Calculated properties

compound & symmetry & method & maximum on-site magnetic moment [μ_B] & saturation magnetic polarisation Js [T] & ferromagnetic stabilization energy relative to the lowest competing magnetic order [meV per magnetic atom] \\
\hline
CoOF & P2₁2₁2₁ & r2SCAN+U & 2.84 & 0.00 & -174 \\